Computed values

amorphous SiO2 surface with an OH density of 4.1 nm⁻², reaction [CO2]H* + RuO4 → [CO2]ORuO2(OH)* at a full inhibitor layer of HCOOH (bound by HCOOH + OH* → CHO2* + H2O; 4.1 per nm²), at a gas pressure of 10 Pa, in a 1.45 nm² simulation cell by transition-state theory on rev-vdW-DF2//r²SCAN+rVV10 (remark: not checked against measurements; an unconfirmed saddle; one patch of a glass that a learned potential made; the slab has a lower form; with estimated vibrations) → log10 of the net rate per site in s⁻¹ at 150 °C, for this reaction in the absence of competing ones -3.1, log10 of the net rate per site in s⁻¹ at 250 °C, for this reaction in the absence of competing ones -2.6, log10 of the net rate per site in s⁻¹ at 350 °C, for this reaction in the absence of competing ones -2.2